Computed values

crystal; method; remark; migration energy of the Ti–vacancy pair on Ru sites along [1-100] [eV]; migration energy of the Ti–vacancy pair on Ru sites along [11-2-2] [eV]; Ti interstitial(cy) migration barrier along [1-100] [eV]
titanium diffusion along the (11-23)[1-100] symmetric tilt grain boundary in hexagonal close-packed ruthenium; RPBE; the same calculation in r2SCAN missed its lab check; 1.26; 1.55; 0.83